Computed values

TaRhSn (F-43m), +1.5% biaxial strain in the (001) plane by r2SCAN => crystallographic density D$_x$ 11.26 g/cm3, nearest-neighbor distance averaged over all atoms 2.682 Å, shortest Rh–X distance (X in the first shell) 2.682 Å, maximum first-shell Rh–neighbour separation r$_{max}$ 2.682 Å, strain perpendicular to the (001) plane -1.427 %
Sb2Te2O7 (C2/m) by LDA => E$_f$ -1.44 eV atom⁻¹
AlB$_2$N$_2$P (I-4m2), uniaxially strained by +1.5% along [110] by PET-OMAD-S+D3(BJ) (machine-learned potential) => V/N 9.3 Å³ per atom
In$_3$P$_2$As (Cm) by PBEsol => Hill shear modulus 30.26 GPa, E$_{VRH}$ 78.23 GPa, Poisson's ratio (Hill) 0.292, Vickers hardness H$_V$ from an empirical formula 4.570 GPa, longitudinal wave speed c$_L$ in a polycrystal 4.512 km/s, transverse wave speed c$_T$ in a polycrystalline solid 2.444 km/s
Nb2O5 (Pmmn) by r2SCAN+D3(BJ) => crystallographic density D$_x$ 4.524 g/cm3, nearest-neighbor distance averaged over all atoms 1.855 Å, a-axis lattice constant 3.815 Å, lattice parameter b 12.90 Å, mean bond length at the Nb site for 5-fold coordination 1.968 Å [experimental value: Nb2O5 (phase not stated): density = 4.5 g/cm³]
Pb$_2$HgSn$_3$S$_6$ (P-31m) by r2SCAN+rVV10 => V/N 24.5 Å³ per atom
Ga$_2$ZnSTe$_2$Se (P1), +1.6% (100) biaxial strain by PET-MAD-S 1.6 (machine-learned potential) => E$_{strain}$ 3.136 meV/atom, average in-plane stress (tensile positive) 1.152 GPa
Mo$_2$TiReTe$_8$ (Pmm2) by M06-SX => maximum site-projected spin moment 0.739 μ_B
ordered W$_{2.5}$Mo$_{0.5}$Al (P-4m2) by mBEEF => V/N 14.9 Å³ per atom
ordered CaSe$_{0.5}$Te$_{0.5}$ (R-3m) by r2SCAN => a-axis lattice constant 4.355 Å, c-axis length 21.42 Å, crystallographic density D$_x$ 4.060 g/cm3, nearest-neighbor distance averaged over all atoms 3.051 Å, minimum distance from Ca to any other atom 3.018 Å
GdYMn2Fe2Si4 (C222) by r2SCAN (remark: doubtful) => mixing energy relative to YMnFeSi$_2$ and GdMnFeSi$_2$ in the I-4m2 structure 6.277 meV/atom, Poisson's ratio (Hill) 0.183, longitudinal wave speed c$_L$ in a polycrystal 5.972 km/s, transverse wave speed c$_T$ in a polycrystalline solid 3.718 km/s, Debye temperature from elastic wave velocities 486.2 K
Hf3Mo2Pd (P4/mmm), on the lattice of Nb3Mo2Pd by r2SCAN => bulk resistivity at room temperature 22.9 μΩ·cm
In$_5$PBi$_2$Sb$_2$ (R3m), in the unit cell of Ga$_5$PBi$_2$Sb$_2$ by MS-B86bl => density of electronic states g(E) within roughly 0.2 eV on either side of the Fermi level 0.051 states/eV per atom
PdNi2Ga (P4/mmm) by HSE06 (remark: doubtful: it relaxed to a cell whose proportions differ from the given one's by over 8%) => lowest optical phonon frequency at Γ (imaginary shown as negative) 110.1 1/cm
HfSiGe$_2$O$_8$ (Cmm2) by PBEsol => total (electronic + ionic) dielectric constant 19.9
K$_2$CsAsO$_4$ (I-42m), pressure: 2.5 GPa by AM05 => calculated direct band gap 3.966 eV